First-principles data

At the PBEsol level, the (101) surface of Rh2PdSi2 [P4/mbm] (10.3 Å film) shows a surface energy of 2.08 J/m2.